crystal & system & theory & remark & result \\
\hline
Cl GB diffusion in fcc Cu (along the Σ3(111)[11̄0] STGB) & - & RPBE & the same calculation in r2SCAN missed its lab check & E(substitutional Cl) − E(most stable Cl state there) 0.00 eV; energy of the Cl–vacancy complex on Cu sites above the most stable Cl configuration there 0.21 eV \\
Cl diffusion along the coincidence interface of Mo(110) with Si-terminated 3C-SiC(111) & matched at 6:5 surface cells, rotated by 19.5°, SiC strained by 2.3% and 0.2% & RPBE & the same calculation in r2SCAN missed its lab check; an idealized interface & E(substitutional Cl) − E(most stable Cl state there) 0.00 eV; energy of the Cl–vacancy complex on Mo sites above the most stable Cl configuration there 0.44 eV; ΔE of the Cl interstitial or interstitialcy vs. the most stable Cl configuration there 0.89 eV \\
Cl diffusion along the coincidence interface of Cu(111) with N-terminated WC-type TaN(0001) & matched at 4:3 surface cells, rotated by 30°, TaN strained by -0.6% and -0.6% & RPBE & the same calculation in r2SCAN missed its lab check; an idealized interface & E(substitutional Cl) − E(most stable Cl state there) 0.10 eV; energy of the Cl–vacancy complex on Cu sites above the most stable Cl configuration there 0.00 eV \\
Cl diffusion along the Σ11 symmetric tilt grain boundary of fcc Rh with boundary plane (113) and tilt axis [11̄0] & - & r2SCAN & this method missed its lab check & E(substitutional Cl) − E(most stable Cl state there) 0.00 eV; energy of the Cl–vacancy complex on Rh sites above the most stable Cl configuration there 0.51 eV; ΔE of the Cl interstitial or interstitialcy vs. the most stable Cl configuration there 1.74 eV \\